First-principles data

crystal	symmetry	system	theory	remark	result
Pt2RhSc	P4/mmm, no. 123	+2% [100] uniaxial strain	DFT-PBEsol	-	D(E) averaged from about 0.2 eV below to about 0.2 eV above E_F 0.826 states/eV per atom; ⟨v_F⟩ 4.244 10⁵ m/s; ΔE vs. the undeformed cell 4.147 meV/atom; axial stress under uniaxial loading (tensile positive) 4.473 GPa
alpha-Sn	Fd-3m, no. 227	+0.8% [001] uniaxial strain	DFT (r2SCAN)	-	D(E) averaged from about 0.2 eV below to about 0.2 eV above E_F 0.032 states/eV per atom; ΔE vs. the undeformed cell 0.331 meV/atom; axial stress under uniaxial loading (tensile positive) 0.364 GPa
GaRu2Ge	Fm-3m, no. 225	-	DFT (LDA)	-	D(E) averaged from about 0.2 eV below to about 0.2 eV above E_F 0.585 states/eV per atom; ⟨v_F⟩ 5.116 10⁵ m/s
Au3Mo	R-3m, no. 166	-	DFT (r2SCAN)	-	D(E) averaged from about 0.2 eV below to about 0.2 eV above E_F 0.661 states/eV per atom; ⟨v_F⟩ 5.299 10⁵ m/s
AlCuCa	P4/nmm, no. 129	with the lattice vectors of CaPtAl	AM05	-	D(E) averaged from about 0.2 eV below to about 0.2 eV above E_F 0.510 states/eV per atom
Hf2S3Te	P3m1, no. 156	-	rVV10	-	D(E) averaged from about 0.2 eV below to about 0.2 eV above E_F 0.255 states/eV per atom; isotropic shear modulus μ (Hill approximation) 22.06 GPa; Young's modulus E in the Hill approximation 54.94 GPa; second-order elastic constant C11 112.2 GPa; second-order elastic constant C12 23.44 GPa; second-order elastic constant C13 11.92 GPa
Li2AuCu3	P4/mmm	-	WC	-	D(E) averaged from about 0.2 eV below to about 0.2 eV above E_F 0.302 states/eV per atom
AlZn2Cu3	Cmmm, no. 65	with the lattice vectors of Au3Zn2Al	DFT (LDA)	-	D(E) averaged from about 0.2 eV below to about 0.2 eV above E_F 0.242 states/eV per atom
MoNbSi	P-62m, no. 189	-	MS2	-	D(E) averaged from about 0.2 eV below to about 0.2 eV above E_F 0.371 states/eV per atom
Sn2Cu2Zr	I4/mmm, no. 139	-	hybrid DFT (HSE06)	-	D(E) averaged from about 0.2 eV below to about 0.2 eV above E_F 0.326 states/eV per atom; isotropic shear modulus μ (Hill approximation) 11.07 GPa; Young's modulus E in the Hill approximation 32.02 GPa; second-order elastic constant C11 108.5 GPa; second-order elastic constant C12 106.5 GPa; second-order elastic constant C13 84.52 GPa
Pt6AuAs	Fm-3m	on the lattice of Pt6AuSb	SCAN	-	D(E) averaged from about 0.2 eV below to about 0.2 eV above E_F 0.908 states/eV per atom
Pt2TiSe6	P-3m1, no. 164	at 6 GPa	DFT (r2SCAN)	-	D(E) averaged from about 0.2 eV below to about 0.2 eV above E_F 0.241 states/eV per atom
SnGe3	P-4m2, no. 115	+1.12% [110]/[001] shear strain	DFT-PBEsol	-	D(E) averaged from about 0.2 eV below to about 0.2 eV above E_F 0.061 states/eV per atom; ΔE vs. the undeformed cell 0.451 meV/atom; shear stress 0.500 GPa
PdKCs2Cl5F	Cm, no. 8	with the lattice vectors of Rb2KPdCl5F	DFT (r2SCAN)	doubtful: the average over energy may be far from the value at the Fermi level itself, and can even change the other way	D(E) averaged from about 0.2 eV below to about 0.2 eV above E_F 0.516 states/eV per atom
ZnRh2Zr	Fm-3m, no. 225	with the lattice vectors of TiRh2Zn	rMS-RPBEl	-	D(E) averaged from about 0.2 eV below to about 0.2 eV above E_F 0.160 states/eV per atom; ⟨v_F⟩ 5.481 10⁵ m/s
FeMn	Cmmm, no. 65	-	vdW-DF2	doubtful	D(E) averaged from about 0.2 eV below to about 0.2 eV above E_F 1.588 states/eV per atom; spin polarisation near the Fermi level -11.14 %; max. atomic spin moment m_s 0.721 μ_B
Ni2In3	P-3m1	+0.8% uniaxial strain along [11-20]	LDA (VWN)	-	D(E) averaged from about 0.2 eV below to about 0.2 eV above E_F 0.341 states/eV per atom
Ga6RhSr	P4/mmm, no. 123	-	r²SCAN+SOC	-	D(E) averaged from about 0.2 eV below to about 0.2 eV above E_F 0.305 states/eV per atom
IrPtCuAl	F-43m	-	HSEsol	-	D(E) averaged from about 0.2 eV below to about 0.2 eV above E_F 0.249 states/eV per atom; ⟨v_F⟩ 8.922 10⁵ m/s
PbSi3CGe3	Amm2, no. 38	-	hybrid DFT (HSE06)	-	D(E) averaged from about 0.2 eV below to about 0.2 eV above E_F 0.203 states/eV per atom
CoIrSrSi2	I-4m2, no. 119	-	DFT-PBEsol	-	D(E) averaged from about 0.2 eV below to about 0.2 eV above E_F 0.350 states/eV per atom; isotropic shear modulus μ (Hill approximation) 79.93 GPa; Young's modulus E in the Hill approximation 191.9 GPa; second-order elastic constant C11 241.0 GPa; second-order elastic constant C12 89.78 GPa; second-order elastic constant C13 61.44 GPa
Hf2Se3Te	Cm	at 8 GPa	DFT (r2SCAN)	-	D(E) averaged from about 0.2 eV below to about 0.2 eV above E_F 0.110 states/eV per atom
InAuTe4	C2/m, no. 12	+1.5% (001) biaxial strain	v2-sregTM	-	D(E) averaged from about 0.2 eV below to about 0.2 eV above E_F 0.538 states/eV per atom
TiSeTe	P-3m1, no. 164	-	DFT (LDA)	-	D(E) averaged from about 0.2 eV below to about 0.2 eV above E_F 0.431 states/eV per atom
AlLaZnIn2	I-4m2	on the lattice of MgLaZnIn2	hybrid DFT (HSE06)	-	D(E) averaged from about 0.2 eV below to about 0.2 eV above E_F 0.366 states/eV per atom
AlRh2W	P4/mmm, no. 123	-	hybrid DFT (HSE06)	doubtful: the average over energy may be far from the value at the Fermi level itself, and can even change the other way	D(E) averaged from about 0.2 eV below to about 0.2 eV above E_F 0.208 states/eV per atom; ⟨v_F⟩ 8.764 10⁵ m/s
Ba2Mg3In	R-3m	on the lattice of Ba2Mg3Al	HISS	-	D(E) averaged from about 0.2 eV below to about 0.2 eV above E_F 0.714 states/eV per atom
Zn4N2BrI	R-3m, no. 166	-	DFT (LDA)	-	D(E) averaged from about 0.2 eV below to about 0.2 eV above E_F 0.112 states/eV per atom
RuTa	Cmmm, no. 65	-	r²SCAN+SOC	-	D(E) averaged from about 0.2 eV below to about 0.2 eV above E_F 0.798 states/eV per atom; ⟨v_F⟩ 4.557 10⁵ m/s
CsCl-type ZnLu	-	-	AM05	-	D(E) averaged from about 0.2 eV below to about 0.2 eV above E_F 0.839 states/eV per atom; ⟨v_F⟩ 4.057 10⁵ m/s
A15 Fe	-	+2.4% (001) biaxial strain	PBEsol+SOC	-	D(E) averaged from about 0.2 eV below to about 0.2 eV above E_F 1.140 states/eV per atom; maximum magnitude of the site-projected orbital moment 0.049 μ_B
Co4GeSi	P4/mmm, no. 123	with the lattice vectors of Pt4GeSi	PBEsol+SOC	-	D(E) averaged from about 0.2 eV below to about 0.2 eV above E_F 1.850 states/eV per atom; max. atomic spin moment m_s 0.893 μ_B; maximum magnitude of the site-projected orbital moment 0.076 μ_B